With PET-OMAD-S (machine-learned potential), we obtain for WP [P63/mmc] (started as wurtzite) a formation energy per atom of 0.20 eV/atom. Calculations on Zr₂GeC [R3m] with DFT (PBEsol) yield a formation energy per atom of -0.88 eV/atom. Calculations on cubic In₂Ge₂O₇ with vdW-DF2 yield a formation energy per atom of -1.71 eV/atom. Calculations on AuIn4AlSe8 [P-42m] with PET-OMAD-S (machine-learned potential) yield a formation energy per atom of -0.48 eV/atom. With mBEEF, we obtain for TaHfCo₄Si₄ [Cmmm] a formation energy per atom of -0.57 eV/atom. With PBEsol+D3(BJ), we obtain for RbClF [I4/mmm] a formation energy per atom of -2.16 eV/atom. With r2SCAN meta-GGA, we obtain for Cd2Hg2SeTe3 [Pmm2] a formation energy per atom of -0.40 eV/atom. Calculations on Cs2NaNbSe4 [I-42m] with r2SCAN meta-GGA yield a formation energy per atom of -1.30 eV/atom. Calculations on RuLaBa₂O₆ [R3̄] with r2SCAN meta-GGA (remark: not the ground state) yield a formation energy per atom of -2.65 eV/atom. With DFT-LDA, we obtain for LaInNa₂IBr₅ [P1] (remark: doubtful: it includes the strain energy of another functional's geometry) a formation energy per atom of -1.70 eV/atom. With DFT-LDA, we obtain for C₄BiSbO₆ [Cm] (remark: doubtful: it includes the strain energy of another functional's geometry) a formation energy per atom of -1.00 eV/atom. With DFT-LDA, we obtain for MgTi2Sn [P4/mmm] a formation energy per atom of -0.23 eV/atom.